| Compound | Space group | Theory | Remark | net magnetization [μ_B/atom] |
|---|---|---|---|---|
| Mn3Cs2N2Se | P6/mmm | LDA | not the ground state | 1.7 |
| BiMnCo2O6 | Cmcm | PBE+U | - | 0.4 |